DFT results

When orthorhombic C₅H₁₂Cl₂N₂Pd (P2₁2₁2₁, no. 19) (at 1.5 GPa) is calculated with r²SCAN+rVV10 (remark: doubtful), the directionally averaged hole effective mass (harmonic mean) is 4.555 m0.
When trigonal Mg₃Hg₃SSe₅ (P3m1, no. 156) is calculated with PBEsol, the G_Hill is 14.05 GPa, the Young's modulus (Voigt–Reuss–Hill average) is 38.57 GPa, the elastic stiffness coefficient c11 is 70.79 GPa, the elastic stiffness coefficient c12 is 44.14 GPa, the elastic stiffness coefficient c13 is 36.76 GPa and the elastic stiffness coefficient c33 is 75.31 GPa.
We ran MACE-MPA-0 (machine-learned potential) on tetragonal Co₃Nb (I4/mmm, no. 139) (at 4.5 GPa) and found that its volume per atom is 12.2 Å^3/atom.
When tetragonal Pd₃IrZr₂Si₄ (P4̄m2, no. 115) is calculated with r²SCAN, the calculated energy band gap is 0.00 eV.
When double perovskite YbNaCs₂Cl₆ (+1.2% biaxial strain in the (001) plane) is calculated with rSCAN (remark: doubtful), the directionally averaged hole effective mass (harmonic mean) is 1.937 m0.
When tetragonal ZnHg₂Mg₂Te₅ (I4̄m2, no. 119) (-1% biaxial strain in the (001) plane) is calculated with OFR2, the calculated energy band gap is 0.73 eV.
We ran r²SCAN on Ge7Se6Te (C2/m) (at 6 GPa) and found that its longest Se–neighbour distance in the first coordination sphere is 2.779 angstrom and its volumetric strain is -8.126 %.
When tetragonal AlPdMg₂ (P4/mmm, no. 123) (-3.6% uniaxial strain along [100], other dimensions held) is calculated with WC, the DOS within ~0.2 eV of E_F is 0.333 states/eV per atom and the Fermi-surface average of v_F is 9.151 10⁵ m/s.
We ran r²SCAN on cubic In₃GeN (Pm3̄m, no. 221) (at 12 GPa) and found that its DOS within ~0.2 eV of E_F is 0.174 states/eV per atom.
When GdInS2 (R-3m) is calculated with HSE06, the calculated energy band gap is 1.62 eV.
We ran r²SCAN on cubic BiRuSr₂O₆ (Fm3̄m, no. 225) and found that its directionally averaged hole effective mass (harmonic mean) is 0.200 m0 and its highest spin magnetic moment among all atomic sites is 2.147 μB.
We ran HSE12 on tetragonal Al₂NiFe (P4/mmm, no. 123) and found that its DOS within ~0.2 eV of E_F is 0.207 states/eV per atom and its Fermi-surface average of v_F is 7.526 10⁵ m/s.
We ran HSE06+D3 on CO2 (P42/mnm) (at 0.5 GPa) (remark: doubtful) and found that its directionally averaged hole effective mass (harmonic mean) is 3.073 m0.
When tetragonal Ni₃Rh₂Fe₃Mn₂ (P4/mmm, no. 123) is calculated with PBEsol+DMFT, the calculated energy band gap is 0.00 eV.
When monoclinic Cu₂Rb₅KBr₄ (C2/m, no. 12) is calculated with HSE06, the average nearest-neighbor distance at the 6-coordinate Cu site is 3.551 angstrom.
When Sn4Hg2S3Te3 (Pm) (at 3 GPa) is calculated with HSEsol, the calculated smallest direct gap is 0.915 eV.
We ran r²SCAN on orthorhombic Cl (Cmce, no. 64) (at 6 GPa) (remark: doubtful) and found that its directionally averaged hole effective mass (harmonic mean) is 0.968 m0.
When tetragonal MoFeBa₂O₆ (P4/mmm, no. 123) is calculated with PBEsol, the enthalpy of formation is -2.32 eV atom⁻¹.
When Sc3SiS2 (Immm) (+1% biaxial strain in the (001) plane, other dimensions held) is calculated with HSE06, the DOS within ~0.2 eV of E_F is 0.238 states/eV per atom, the E_strain is 2.613 meV/atom and the avg. in-plane stress (+ = tension) is 2.243 GPa.
We ran Stillinger-Weber (force field) on monoclinic Hg₃S₂Te (Cc, no. 9) (Cc order) and found that its ΔE vs. Imm2 order is 0.680 meV/atom.
When tetragonal Eu₂Cs₂PAs (P4mm, no. 99) is calculated with PBEsol, the DOS within ~0.2 eV of E_F is 3.236 states/eV per atom, the spin polarization around the Fermi energy is 99.96 % and the highest spin magnetic moment among all atomic sites is 6.609 μB.
We ran PBEsol on tetragonal Al₂CaS₄ (I4/m, no. 87) and found that its enthalpy of formation is -1.36 eV atom⁻¹.
When orthorhombic GaTi₃ (Cmcm, no. 63) (on the lattice of Ti3Pb) is calculated with LDA (remark: doubtful: the average over energy may be far from the value at the Fermi level itself, and can even change the other way), the DOS within ~0.2 eV of E_F is 1.066 states/eV per atom.
We ran r²SCAN+rVV10 on monoclinic SrGe₂I₆ (C2/m, no. 12) (+2% biaxial strain in the (001) plane) and found that its cell length a is 18.98 angstrom, its b-axis length is 4.467 angstrom, its lattice parameter c is 8.689 angstrom, its density ρ is 4.581 g/cm^3, its mean nearest-neighbour (NN) spacing is 3.037 angstrom and its minimum first-shell coordination distance d_min of I is 2.966 angstrom.
When orthorhombic Al₄CuPtBa₂ (Amm2, no. 38) is calculated with PBEsol, the cell length a is 7.240 angstrom, the b-axis length is 4.199 angstrom, the lattice parameter c is 12.23 angstrom, the density ρ is 5.727 g/cm^3 and the mean nearest-neighbour (NN) spacing is 2.706 angstrom.
When rock-salt YSe (at 4.5 GPa) is calculated with r²SCAN, the DOS within ~0.2 eV of E_F is 0.462 states/eV per atom and the Fermi-surface average of v_F is 9.018 10⁵ m/s.
When cubic SnAuAg (F4̄3m, no. 216) is calculated with AM05, the DOS within ~0.2 eV of E_F is 0.367 states/eV per atom and the Fermi-surface average of v_F is 11.19 10⁵ m/s.
We ran SOGGA on KLa2MnO5 (Immm) (spins up-up-down) and found that its calculated energy band gap is 0.00 eV.
When orthorhombic SnCdCu₂Se₃Te (Aem2, no. 39) is calculated with HSE06, the calculated energy band gap is 0.49 eV.
When monoclinic InHgSb (C2/m, no. 12) is calculated with r²SCAN, the DOS within ~0.2 eV of E_F is 0.370 states/eV per atom.
We ran MS0 on BaPb3S4 (P4/mmm) and found that its enthalpy of formation is -0.94 eV atom⁻¹.
When tetragonal CuTiHf (P4/nmm, no. 129) is calculated with HSE06, the DOS within ~0.2 eV of E_F is 0.346 states/eV per atom.